DFT results

1. normal-density amorphous SiO₂ generated by bond switching, one Xe atom, at rest in the deepest energy well of a single cell, centered 3.22 Å from the closest atom of the undisturbed matrix, with a closest contact of 3.28 Å between Xe and O: r2SCAN+rVV10 (remark: the glass is a bond-switching model) net charge on the Xe atom by Bader partitioning 0.04 e, maximum displacement d_max of any glass atom 0.07 Å, deformation energy of the glass 0.01 eV